With r²SCAN, we obtain for a MoRu6Al5(001) slab [Immm, no. 71] (12.7 Å thick layer) a mean distance to the nearest neighbour of 2.566 Å, a distance between the film's outermost nuclei of 10.62 Å and a shortest distance between two atoms of 2.524 Å.
With GGA-PBEsol, we obtain for a slab model of the (100) surface of BaPt4Si4 (approximately 13 Å thick, indexed in the ordered unit cell, with Ir on the outermost Pt sites) a mean distance to the nearest neighbour of 2.459 Å, a height between the outermost atoms of 11.10 Å and a distance from a replaced site to the nearest atom of the rest of the film of 2.283 Å.
With r²SCAN, we obtain for a D019 La3Al(0001) slab (10.7 Å thick layer) a mean distance to the nearest neighbour of 3.241 Å, a distance between the film's outermost nuclei of 8.168 Å and a shortest distance between two atoms of 3.233 Å.
Calculations on a SrAgCu2Sb2(10-10) slab [P-3m1, no. 164] (15.2 Å thick layer) with r²SCAN yield a mean distance to the nearest neighbour of 2.700 Å, a distance between the film's outermost nuclei of 14.52 Å and a shortest distance between two atoms of 2.431 Å.
With HSE, we obtain for a Ca2CdAsBi(100) slab [Cmc21, no. 36] (6.7 Å thick layer) a mean distance to the nearest neighbour of 2.826 Å, a distance between the film's outermost nuclei of 5.030 Å and a shortest distance between two atoms of 2.622 Å.
Calculations on the (100) surface of beta-PbO2 [P42/mnm] (7.5 Å film) with r²SCAN yield a mean distance to the nearest neighbour of 2.137 Å, a distance between the film's outermost nuclei of 7.139 Å and a shortest distance between two atoms of 2.125 Å.
Calculations on the (110) surface plane of cerium nitride (CeN) [Fm-3m, no. 225] (8.8 Å thick layer) with r²SCAN yield a mean distance to the nearest neighbour of 2.363 Å, a distance between the film's outermost nuclei of 7.049 Å and a shortest distance between two atoms of 2.301 Å.
With HSE, we obtain for the (100) surface of BaSrW2O8 [I-4m2] (7.8 Å film) a mean distance to the nearest neighbour of 1.901 Å, a distance between the film's outermost nuclei of 6.706 Å and a shortest distance between two atoms of 1.738 Å.